LaSc2Al3N6 (space group P3m1), on the lattice of YSc2Al3N6
functional: TASK
computed energy gap: 0.00 eV

BiInSb2Se6 (space group R3m)
functional: rVV10
remark: doubtful: the gap is so narrow that the bands may be inverted
average electron effective mass: 0.23 mₑ

PdPtAuCu2 (space group Cm), P = 10 GPa
functional: rev-vdW-DF2
mean density of states in a window of roughly ±0.2 eV centred on EF: 0.424 states/eV per atom

MoSbBi (space group I4/mmm), under biaxial strain of +1.5% in the (001) plane, other dimensions fixed
functional: N12
mean density of states in a window of roughly ±0.2 eV centred on EF: 0.581 states/eV per atom